Calculated properties

| formula | space group | functional | ⟨mh*⟩ [m_0] |
|---|---|---|---|
| La2ZnO4 | #139 | r2SCAN, averaged at 300 K | 0.74 |
| NaSr2SbO | #123 | r2SCAN, averaged at 300 K | 0.21 |
| KCdAs | #129 | r2SCAN+rVV10, averaged at 300 K | 0.50 |
| Sr2MnZnSb2F2 | #115 | r2SCAN, averaged at 300 K | 0.36 |